DFT results

When the (100) surface of Al4W3Re2O21 (Pc) is calculated with DFT (r2SCAN), the surface energy is 1.02 J/m2. When liberite (BeLi2SiO4) is calculated with hybrid DFT (HSE06), the calculated band gap is 8.04 eV. We ran DFT (r2SCAN) on TaTi3HfN5 (#8) and found that its volume is 10.2 Å³/atom. When Sn2Rh3Zr3Li3Si (#44) is calculated with DD-r²SCANH with spin-orbit coupling, the calculated band gap is 1.82 eV. We ran DFT (r2SCAN) on SnBe2GeP4 (#121) and found that its lattice thermal conductivity along a at 300 K by the Boltzmann equation in r2SCAN is 48.21 W/(m K), its lattice thermal conductivity along b at 300 K by the Boltzmann equation in r2SCAN is 48.21 W/(m K), its lattice thermal conductivity along c at 300 K by the Boltzmann equation in r2SCAN is 29.62 W/(m K), its free path beyond which half of the heat is carried at 300 K by the Boltzmann equation in r2SCAN is 267.3 nm, its mean lattice thermal conductivity with one isotope of each element at 300 K by the Boltzmann equation in r2SCAN is 49.30 W/(m K) and its share of the heat-carrying phonons' scattering that is by four-phonon collisions at 300 K by the Boltzmann equation in r2SCAN is 4.7 %. We ran hybrid DFT (HSE06) on CeGeO4 (I41/a) and found that its calculated least direct gap is 3.43 eV, its calculated band gap with spin-orbit coupling is 3.29 eV, its density is 6.45 g/cm³ and its energy above competing phases is 19 meV/atom. When Al3Mg6Bi2SbTe6 (#157) is calculated with r²SCAN+rVV10, the shear modulus is 17 GPa and the Young's modulus is 44 GPa. When NiCs5O4 (#61) is calculated with r²SCAN+U (remark: the magnetic order is undecided), the largest atomic moment is 1.85 μB, the magnetisation is 0.13 T and the lead of parallel spins over the best other order is 0.0 meV per magnetic atom.